Calculated properties

We ran r²SCAN+rVV10 on ZrCp(NMe2)3 adsorbed on bare Ni(111) (coverage 1.20 per nm², intact) and found that its shortest bond length between an N atom of the adsorbate and an Ni atom of the surface is 2.08 angstrom, its largest-magnitude change in Zr-N bond length on adsorption (signed) is 0.094 angstrom, its largest-magnitude change in Zr-C bond length on adsorption (signed) is 0.089 angstrom and its largest-magnitude change in C-N bond length on adsorption (signed) is 0.019 angstrom.

We ran rev-vdW-DF2 on Me-amd adsorbed on Ni-terminated δ-Ni2Si(100) (axes b < a < c) (Me-amd: N,N'-dimethylacetamidinate) and found that its closest N(ads)–Ni(surf) contact is 1.89 angstrom, its closest N(ads)–Si(surf) contact is 1.86 angstrom, its d_max(C-N) within the adsorbate is 1.46 angstrom and its length of the C–C bond in the adsorbed state is 1.51 angstrom.